Relaxed structures from a DFT study of AlClI adsorbed on Al-terminated D023-ZrAl3(110)

They can include metastable forms and reference structures, such as a clean host or a free molecule. Learned potentials proposed many of the starting structures, and made any amorphous part.

A slab (Al67ClIZr18), relaxed in rev-vdW-DF2 with the first 48 atoms held:
87
Lattice="12.1265 0 0 -0.2084 12.1247 0 0 0 25" pbc="T T F"
Al 6.063 0 6
Al 0.993 1.01 6
Al 8.05 2.021 6
Al 2.979 3.031 6
Al 10.036 4.042 6
Al 4.966 5.052 6
Al -0.104 6.062 6
Al 6.952 7.073 6
Al 1.882 8.083 6
Al 8.938 9.094 6
Al 3.869 10.104 6
Al 10.925 11.114 6
Al 3.529 0.505 7.417
Zr 10.662 1.439 7.417
Zr 5.437 2.602 7.417
Al 0.444 3.537 7.417
Al 7.502 4.546 7.417
Zr 2.508 5.481 7.417
Zr 9.41 6.644 7.417
Al 4.416 7.579 7.417
Al 11.474 8.588 7.417
Zr 6.481 9.523 7.417
Zr 1.256 10.685 7.417
Al 8.389 11.62 7.417
Al 6.063 0 8.834
Al 0.993 1.01 8.834
Al 8.05 2.021 8.834
Al 2.979 3.031 8.834
Al 10.036 4.042 8.834
Al 4.966 5.052 8.834
Al -0.104 6.062 8.834
Al 6.952 7.073 8.834
Al 1.882 8.083 8.834
Al 8.938 9.094 8.834
Al 3.869 10.104 8.834
Al 10.925 11.114 8.834
Zr 3.451 0.581 10.25
Al 10.584 1.516 10.25
Al 5.515 2.525 10.25
Zr 0.522 3.46 10.25
Zr 7.423 4.623 10.25
Al 2.43 5.558 10.25
Al 9.488 6.567 10.25
Zr 4.495 7.502 10.25
Zr 11.396 8.665 10.25
Al 6.403 9.599 10.25
Al 1.334 10.608 10.25
Zr 8.467 11.543 10.25
Al 6.065 0.003 11.586
Al 8.05 2.017 11.588
Al 10.045 4.039 11.581
Al 12.02 6.077 11.593
Al 1.878 8.08 11.586
Al 3.865 10.107 11.588
Al 1.005 1.02 11.72
Al 2.957 3.008 11.739
Al 4.979 5.057 11.701
Al 6.95 7.069 11.697
Al 8.959 9.109 11.722
Al 10.912 11.1 11.726
Zr 10.649 1.441 13.05
Zr 2.493 5.503 13.049
Zr 6.476 9.54 13.046
Zr 5.433 2.607 13.068
Zr 9.42 6.627 13.051
Zr 1.265 10.677 13.062
Al 0.473 3.488 13.336
Al 3.468 0.553 13.387
Al 7.438 4.61 13.417
Al 4.515 7.505 13.361
Al 11.433 8.618 13.435
Al 8.453 11.556 13.416
Al 6.062 0.009 14.244
Al 8.042 2.016 14.242
Al 10.003 4.022 14.229
Al 1.919 8.12 14.23
Al 3.88 10.105 14.244
Al 11.944 6.028 14.326
Al 1.006 1.043 14.549
Al 6.969 7.086 14.496
Al 8.955 9.101 14.546
Al 2.985 2.996 14.569
Al 4.995 5.024 14.595
Al 10.917 11.099 14.55
Al 2.324 5.606 15.742
Cl 0.394 5.744 16.874
I 4.311 5.67 17.466

A slab (Al67ClIZr18), relaxed in rev-vdW-DF2 with the first 48 atoms held:
87
Lattice="12.1265 0 0 -0.2084 12.1247 0 0 0 25" pbc="T T F"
Al 6.063 0 6
Al 0.993 1.01 6
Al 8.05 2.021 6
Al 2.979 3.031 6
Al 10.036 4.042 6
Al 4.966 5.052 6
Al -0.104 6.062 6
Al 6.952 7.073 6
Al 1.882 8.083 6
Al 8.938 9.094 6
Al 3.869 10.104 6
Al 10.925 11.114 6
Al 3.529 0.505 7.417
Zr 10.662 1.439 7.417
Zr 5.437 2.602 7.417
Al 0.444 3.537 7.417
Al 7.502 4.546 7.417
Zr 2.508 5.481 7.417
Zr 9.41 6.644 7.417
Al 4.416 7.579 7.417
Al 11.474 8.588 7.417
Zr 6.481 9.523 7.417
Zr 1.256 10.685 7.417
Al 8.389 11.62 7.417
Al 6.063 0 8.834
Al 0.993 1.01 8.834
Al 8.05 2.021 8.834
Al 2.979 3.031 8.834
Al 10.036 4.042 8.834
Al 4.966 5.052 8.834
Al -0.104 6.062 8.834
Al 6.952 7.073 8.834
Al 1.882 8.083 8.834
Al 8.938 9.094 8.834
Al 3.869 10.104 8.834
Al 10.925 11.114 8.834
Zr 3.451 0.581 10.25
Al 10.584 1.516 10.25
Al 5.515 2.525 10.25
Zr 0.522 3.46 10.25
Zr 7.423 4.623 10.25
Al 2.43 5.558 10.25
Al 9.488 6.567 10.25
Zr 4.495 7.502 10.25
Zr 11.396 8.665 10.25
Al 6.403 9.599 10.25
Al 1.334 10.608 10.25
Zr 8.467 11.543 10.25
Al 8.045 2.024 11.587
Al 10.037 4.045 11.587
Al -0.104 6.058 11.588
Al 1.891 8.08 11.579
Al 3.866 10.118 11.587
Al 5.851 12.121 11.588
Al 1.012 1.027 11.721
Al 2.967 3.017 11.726
Al 4.978 5.061 11.72
Al 6.931 7.05 11.737
Al 8.951 9.1 11.703
Al 10.922 11.111 11.698
Zr 10.656 1.457 13.046
Zr 2.495 5.483 13.05
Zr 1.266 10.671 13.045
Zr 5.446 2.593 13.061
Zr 9.407 6.65 13.071
Zr 6.465 9.543 13.051
Al 4.449 7.526 13.342
Al 3.484 0.539 13.431
Al 0.508 3.472 13.416
Al 7.442 4.593 13.386
Al 11.413 8.653 13.427
Al 8.488 11.546 13.36
Al 6.093 0.035 14.235
Al 8.06 2.021 14.244
Al 10.036 4.051 14.244
Al 12.016 6.058 14.243
Al 1.856 8.066 14.228
Al 3.799 10.076 14.31
Al 1.01 1.017 14.545
Al 4.979 5.081 14.547
Al 10.945 11.128 14.498
Al 2.971 3.017 14.551
Al 6.955 7.034 14.558
Al 8.972 9.071 14.608
Al 6.38 9.658 15.75
Cl 8.242 9.657 17.027
I 4.308 9.845 17.323

A slab (Al67ClIZr18), relaxed in rev-vdW-DF2 with the first 48 atoms held:
87
Lattice="12.1265 0 0 -0.2084 12.1247 0 0 0 25" pbc="T T F"
Al 6.063 0 6
Al 0.993 1.01 6
Al 8.05 2.021 6
Al 2.979 3.031 6
Al 10.036 4.042 6
Al 4.966 5.052 6
Al -0.104 6.062 6
Al 6.952 7.073 6
Al 1.882 8.083 6
Al 8.938 9.094 6
Al 3.869 10.104 6
Al 10.925 11.114 6
Al 3.529 0.505 7.417
Zr 10.662 1.439 7.417
Zr 5.437 2.602 7.417
Al 0.444 3.537 7.417
Al 7.502 4.546 7.417
Zr 2.508 5.481 7.417
Zr 9.41 6.644 7.417
Al 4.416 7.579 7.417
Al 11.474 8.588 7.417
Zr 6.481 9.523 7.417
Zr 1.256 10.685 7.417
Al 8.389 11.62 7.417
Al 6.063 0 8.834
Al 0.993 1.01 8.834
Al 8.05 2.021 8.834
Al 2.979 3.031 8.834
Al 10.036 4.042 8.834
Al 4.966 5.052 8.834
Al -0.104 6.062 8.834
Al 6.952 7.073 8.834
Al 1.882 8.083 8.834
Al 8.938 9.094 8.834
Al 3.869 10.104 8.834
Al 10.925 11.114 8.834
Zr 3.451 0.581 10.25
Al 10.584 1.516 10.25
Al 5.515 2.525 10.25
Zr 0.522 3.46 10.25
Zr 7.423 4.623 10.25
Al 2.43 5.558 10.25
Al 9.488 6.567 10.25
Zr 4.495 7.502 10.25
Zr 11.396 8.665 10.25
Al 6.403 9.599 10.25
Al 1.334 10.608 10.25
Zr 8.467 11.543 10.25
Al 8.047 2.016 11.585
Al 10.039 4.038 11.588
Al -0.101 6.064 11.586
Al 1.879 8.083 11.588
Al 3.866 10.114 11.58
Al 5.869 12.123 11.593
Al 1.002 1.022 11.72
Al 2.957 3.008 11.739
Al 4.972 5.065 11.702
Al 6.949 7.07 11.698
Al 8.954 9.114 11.722
Al 10.911 11.102 11.726
Zr 5.46 2.587 13.049
Zr 9.427 6.639 13.046
Zr 1.258 10.672 13.05
Zr 10.654 1.448 13.061
Zr 2.514 5.477 13.068
Zr 6.465 9.533 13.051
Al 3.481 0.533 13.335
Al 0.493 3.477 13.386
Al 7.426 4.644 13.363
Al 4.482 7.516 13.418
Al 11.409 8.651 13.416
Al 8.421 11.579 13.435
Al 8.086 2.06 14.228
Al 10.038 4.053 14.245
Al -0.095 6.061 14.244
Al 1.878 8.075 14.242
Al 3.85 10.071 14.229
Al 5.822 12.046 14.326
Al 1.026 1.024 14.549
Al 6.965 7.091 14.498
Al 8.947 9.111 14.546
Al 2.944 3.037 14.57
Al 4.939 5.08 14.598
Al 10.911 11.106 14.55
Al 5.564 2.417 15.743
Cl 5.739 0.485 16.871
I 5.584 4.403 17.468
